Computed values

Formula	Symmetry	Case	Functional	Remark	Enthalpy of formation [eV per atom]
ordered Hf0.5Ti0.5Si	Pmc2_1, no. 26	-	GGA-PBE	-	-0.8
RuCuAl4 intermetallic	I422, no. 97	-	GGA-PBEsol	-	-0.3
B11 ZrAg	P4/nmm	-	LDA	doubtful: it includes the strain energy of another functional's geometry	-0.2
AlB5P5N	P31m, no. 157	-	PET-MAD-S 1.6 (machine-learned potential)	-	-0.4
NiAlO3	R-3	-	GGA-PBEsol	-	-1.9
Na6AsPS4Se4	P1, no. 1	-	PET-OMAD-S (machine-learned potential)	-	-0.8
Hf3ZrS12	-	sheet	PET-OMAD-S+D3(BJ) (machine-learned potential)	-	-1.3
sodium tin phosphide NaSnP	P6_3mc, no. 186	-	GGA-PBE	doubtful: it includes the strain energy of another functional's geometry	-0.3
HfSeTe	P3m1	-	LDA	-	-1.1
Ga3Al3As2P4	Cm, no. 8	-	r²SCAN	doubtful: it includes the strain energy of another functional's geometry	-0.6
CdHg3Te4	P-43m	-	GGA-PBE	-	-0.2
zirconium vanadium silicide ZrV2Si6	C222, no. 21	-	GGA-PBEsol	-	-0.5
SnPtS2Se2	Pm, no. 6	-	PET-OMat-S+D3(BJ) (machine-learned potential)	-	-0.4
ordered Sc0.6Al0.4N	C2/m, no. 12	-	GGA-PBE	doubtful: it includes the strain energy of another functional's geometry	-1.6
niobium phosphide NbP2	C2/m, no. 12	-	GGA-PBEsol	-	-0.8
Ti2N2O	Cc, no. 9	-	GGA-PBEsol	-	-2.0
PbHfNP	R3m, no. 160	2D sheet, 1 layer	GGA-PBEsol	doubtful: it includes the strain energy of another functional's geometry	-0.6
Zn2BVAs4	I-4, no. 82	-	GGA-PBEsol	-	0.1
ordered In0.4Ga0.2Al0.4As	R3m, no. 160	-	PBEsol+D3(BJ)	doubtful: it includes the strain energy of another functional's geometry	-0.3
Ga3Al3As5Sb	P3m1, no. 156	-	MACE-MPA-0 (machine-learned potential)	-	-0.4
NbPO5	P4/nmm, no. 129	-	SevenNet-0+D3(BJ) (machine-learned potential)	-	-2.5
NbWS3Se	Cm, no. 8	-	LDA	doubtful: it includes the strain energy of another functional's geometry	-1.0
Ti6CN5	P2/m, no. 10	-	SevenNet-l3i5 (machine-learned potential)	-	-1.6
ordered Hf0.5Zr0.5PCl	Pm, no. 6	-	GGA-PBE	doubtful: it includes the strain energy of another functional's geometry	-1.2